Simulation summary

Compound & Symmetry & Case & Method & Perpendicular strain ε⊥ along the (0001) normal [%] \\
\hline
PbSbAsO6 & P-31c, No. 163 & biaxial ε∥ = +2.4%, (0001) plane & DFT-PBEsol & -2.501 \\
La4Zr3O12 & R-3, No. 148 & biaxial ε∥ = -0.5%, (0001) plane & DFT-PBEsol & 0.520 \\
TaNbMoP3 & P3m1, No. 156 & biaxial ε∥ = +2%, (0001) plane & DFT-PBEsol & -1.506 \\
HfReS2Se2 & P-6m2, No. 187 & biaxial ε∥ = +2.4%, (0001) plane & rev-vdW-DF2 & -0.715 \\
Sr6GaN5 & P6_3/mcm, No. 193 & biaxial ε∥ = +2%, (0001) plane & DFT-PBEsol & -0.829 \\
W2MoReS8 & P3m1, No. 156 & biaxial ε∥ = -2.4%, (0001) plane & PBE+D3(BJ) & 1.414 \\
SnAl2GeO6 & R3, No. 146 & biaxial ε∥ = +2.4%, (0001) plane & DFT-PBEsol & -1.312 \\
ordered In0.6Ga0.4Sb & R3m, No. 160 & biaxial ε∥ = -3%, (0001) plane & DFT-PBEsol & 1.825 \\
TiPt2Se6 & P-3m1, No. 164 & biaxial ε∥ = -2.4%, (0001) plane & PBE+D3(BJ) & 2.951 \\
TaSi2C3 & P3m1, No. 156 & biaxial ε∥ = -0.8%, (0001) plane & DFT-r2SCAN & 0.378 \\
Fe3Au3O8 & R32, No. 155 & biaxial ε∥ = -1%, (0001) plane & DFT-PBE & 1.320 \\
LiNbO3-type ZnGeO3 & - & biaxial ε∥ = -2%, (0001) plane & DFT-PBEsol & 1.615 \\
2H delafossite AgAlO2 & - & biaxial ε∥ = +0.5%, (0001) plane & DFT-PBEsol & -0.148 \\
TaNbP2 & P-6m2 & +0.75% biaxial strain in the (0001) plane & DFT-PBEsol & -0.557 \\
In2GaAlO6 & P-6m2, No. 187 & biaxial ε∥ = -0.75%, (0001) plane & DFT-PBEsol & 0.678 \\
Ga2ScInO6 & R3, No. 146 & biaxial ε∥ = -3%, (0001) plane & DFT-PBEsol & 2.728 \\
ordered W0.5Mo0.5S2 & P-6m2, No. 187 & biaxial ε∥ = +2%, (0001) plane & PBE+D3(BJ) & -0.648 \\
MoReS3Se & P3m1 & +3.6% biaxial strain in the (0001) plane & PBE+D3(BJ) & -1.965 \\
ordered Ge0.5Si5.5C & R3m, No. 160 & biaxial ε∥ = +1.2%, (0001) plane & DFT-PBEsol & -0.532 \\
ordered Cd0.5Zn0.5Te & P3m1, No. 156 & biaxial ε∥ = +1%, (0001) plane & DFT-PBE & -0.593 \\
InNbS4 & P-6m2 & +0.8% biaxial strain in the (0001) plane & PBE+D3(BJ) & -1.156 \\
ordered TiSi0.5Ge0.5 & P-6m2, No. 187 & biaxial ε∥ = -2.4%, (0001) plane & DFT-PBEsol & 2.989 \\
EuMg2Bi2 & P-3m1 & +1.6% biaxial strain in the (0001) plane & DFT-PBEsol & -1.258 \\
NbMoS4 & P-3m1, No. 164 & biaxial ε∥ = -1.6%, (0001) plane & r2SCAN+D3(BJ) & 0.501 \\
BaBPF10 & P-62m & +1% biaxial strain in the (0001) plane & DFT-PBE & -1.200 \\
ordered Ga0.5Al0.5As & P3m1, No. 156 & biaxial ε∥ = +2%, (0001) plane & DFT-PBEsol & -0.875 \\
1T-PtSe2 & P-3m1, No. 164 & biaxial ε∥ = -3%, (0001) plane & PBE+D3(BJ) & 4.596 \\
CuPt-type In0.5Ga0.5As & - & biaxial ε∥ = +2%, (0001) plane & DFT-PBEsol & -1.125 \\
BiI3 & P-3, No. 147 & biaxial ε∥ = +3.6%, (0001) plane & PBE+D3(BJ) & -1.347 \\
Pb2Cd2SnTe5 & R3m, No. 160 & biaxial ε∥ = -1.5%, (0001) plane & DFT-r2SCAN & 1.464 \\
GeSb2S4 & R3m, No. 160 & biaxial ε∥ = -1.6%, (0001) plane & rev-vdW-DF2 & 1.824 \\
TaCrMoC3 & P3m1 & -1% biaxial strain in the (0001) plane & DFT-PBE & 0.930 \\